DFT results

We ran HSE06+SOC on negative charge carriers (e⁻) in YBiO₄ (P2₁/c) and found that its Seebeck coefficient at 600 K and a carrier concentration of 1e+18 cm⁻³ is -485 μV/K, its Seebeck coefficient at 600 K and a carrier concentration of 1e+19 cm⁻³ is -290 μV/K, its Seebeck coefficient at 600 K and a carrier concentration of 1e+20 cm⁻³ is -122 μV/K and its Seebeck coefficient at 600 K and a carrier concentration of 1e+21 cm⁻³ is -39 μV/K.
We ran HSE06+SOC on p-type transport in BaLaAgSeS₂ (Cmcm) and found that its Seebeck coefficient at 600 K and a carrier concentration of 1e+18 cm⁻³ is 622 μV/K, its Seebeck coefficient at 600 K and a carrier concentration of 1e+19 cm⁻³ is 425 μV/K, its Seebeck coefficient at 600 K and a carrier concentration of 1e+20 cm⁻³ is 242 μV/K and its Seebeck coefficient at 600 K and a carrier concentration of 1e+21 cm⁻³ is 98 μV/K.
We ran r²SCAN+SOC on negative charge carriers (e⁻) in Be₂GeSiN₄ (I4̄) and found that its Seebeck coefficient at 600 K and a carrier concentration of 1e+18 cm⁻³ is -541 μV/K, its Seebeck coefficient at 600 K and a carrier concentration of 1e+19 cm⁻³ is -345 μV/K, its Seebeck coefficient at 600 K and a carrier concentration of 1e+20 cm⁻³ is -168 μV/K and its Seebeck coefficient at 600 K and a carrier concentration of 1e+21 cm⁻³ is -51 μV/K.
We ran HSE06+SOC on electrons in MgCdSe2 (Cm) and found that its Seebeck coefficient at 600 K and a carrier concentration of 1e+18 cm⁻³ is -358 μV/K, its Seebeck coefficient at 600 K and a carrier concentration of 1e+19 cm⁻³ is -174 μV/K and its Seebeck coefficient at 600 K and a carrier concentration of 1e+20 cm⁻³ is -53 μV/K.
We ran HSE06+SOC on negative charge carriers (e⁻) in BaUSi₂O₈ (Cmcm) (remark: The electrons are so heavy that they may hop rather than move in bands, which the calculation assumes) and found that its Seebeck coefficient at 600 K and a carrier concentration of 1e+18 cm⁻³ is -868 μV/K, its Seebeck coefficient at 600 K and a carrier concentration of 1e+19 cm⁻³ is -670 μV/K, its Seebeck coefficient at 600 K and a carrier concentration of 1e+20 cm⁻³ is -472 μV/K and its Seebeck coefficient at 600 K and a carrier concentration of 1e+21 cm⁻³ is -276 μV/K.
When negative charge carriers (e⁻) in scheelite-type strontium chromate(VI) is calculated with r²SCAN+SOC, the Seebeck coefficient at 600 K and a carrier concentration of 1e+18 cm⁻³ is -755 μV/K, the Seebeck coefficient at 600 K and a carrier concentration of 1e+19 cm⁻³ is -556 μV/K, the Seebeck coefficient at 600 K and a carrier concentration of 1e+20 cm⁻³ is -361 μV/K and the Seebeck coefficient at 600 K and a carrier concentration of 1e+21 cm⁻³ is -184 μV/K.
We ran HSE06+SOC on electrons in Sr2MgCrN4 (Pmmn) and found that its Seebeck coefficient at 600 K and a carrier concentration of 1e+18 cm⁻³ is -646 μV/K, its Seebeck coefficient at 600 K and a carrier concentration of 1e+19 cm⁻³ is -448 μV/K, its Seebeck coefficient at 600 K and a carrier concentration of 1e+20 cm⁻³ is -252 μV/K and its Seebeck coefficient at 600 K and a carrier concentration of 1e+21 cm⁻³ is -81 μV/K.
We ran r²SCAN+SOC on negative charge carriers (e⁻) in AuSb₂S₂ (P2₁/m) (remark: The undoped crystal's own electrons and holes change the coefficient by 10 μV/K or more up to 10²⁰ per cm³ at 300 K, up to 10²¹ at 600 K and up to 10²¹ at 900 K, and the second set's often at heavier doping and lower temperature too. Those values, of which some even have their sign reversed, hang on the overlap, and on giving electrons and holes the same relaxation time. r2SCAN can close a real gap. HSE06 gives these bands no gap) and found that its Seebeck coefficient at 600 K and a carrier concentration of 1e+18 cm⁻³ is 5 μV/K, its Seebeck coefficient at 600 K and a carrier concentration of 1e+19 cm⁻³ is 5 μV/K, its Seebeck coefficient at 600 K and a carrier concentration of 1e+20 cm⁻³ is 5 μV/K and its Seebeck coefficient at 600 K and a carrier concentration of 1e+21 cm⁻³ is 1 μV/K.
We ran r²SCAN+SOC on negative charge carriers (e⁻) in Cd₂TeSe (I4̄2d) and found that its Seebeck coefficient at 600 K and a carrier concentration of 1e+18 cm⁻³ is -286 μV/K and its Seebeck coefficient at 600 K and a carrier concentration of 1e+19 cm⁻³ is -120 μV/K.
When p-type transport in Mg₂HgZn₂Se₅ (I4̄m2) is calculated with r²SCAN+SOC, the Seebeck coefficient at 600 K and a carrier concentration of 1e+18 cm⁻³ is 647 μV/K, the Seebeck coefficient at 600 K and a carrier concentration of 1e+19 cm⁻³ is 449 μV/K, the Seebeck coefficient at 600 K and a carrier concentration of 1e+20 cm⁻³ is 259 μV/K and the Seebeck coefficient at 600 K and a carrier concentration of 1e+21 cm⁻³ is 89 μV/K.
When holes in K2HgO2 (I4/mmm) is calculated with r²SCAN+SOC, the Seebeck coefficient at 600 K and a carrier concentration of 1e+18 cm⁻³ is 772 μV/K, the Seebeck coefficient at 600 K and a carrier concentration of 1e+19 cm⁻³ is 574 μV/K, the Seebeck coefficient at 600 K and a carrier concentration of 1e+20 cm⁻³ is 377 μV/K and the Seebeck coefficient at 600 K and a carrier concentration of 1e+21 cm⁻³ is 193 μV/K.
We ran r²SCAN+SOC on electrons in Rh6Sn5B2 (P-62m) (remark: The undoped crystal's own electrons and holes change the coefficient by 10 μV/K or more up to 10²¹ per cm³ at 300 K, up to 10²¹ at 600 K and up to 10²¹ at 900 K, and the second set's often at heavier doping and lower temperature too. Those values, of which some even have their sign reversed, hang on the overlap, and on giving electrons and holes the same relaxation time. r2SCAN can close a real gap. HSE06 gives these bands no gap) and found that its Seebeck coefficient at 600 K and a carrier concentration of 1e+18 cm⁻³ is 3 μV/K, its Seebeck coefficient at 600 K and a carrier concentration of 1e+19 cm⁻³ is 3 μV/K, its Seebeck coefficient at 600 K and a carrier concentration of 1e+20 cm⁻³ is 2 μV/K and its Seebeck coefficient at 600 K and a carrier concentration of 1e+21 cm⁻³ is -3 μV/K.